Simulation summary

crystal & space group & functional & computed band gap [eV] \\
\hline
TlCuSe₂ & I4̄2d & HSE06, corrected for spin-orbit coupling & 0.0 \\